Crystal  Symmetry  Method  net magnetic moment μ [μ_B/atom]
Y5Zr2N6F2  R-3m  r2SCAN  0.00